Computed values

With optB88-vdW, we obtain for a nanosheet of trigonal SnSSe (space group P3m1, trigonal) (5 monolayers) (remark: doubtful) an ionization energy of 6.51 eV.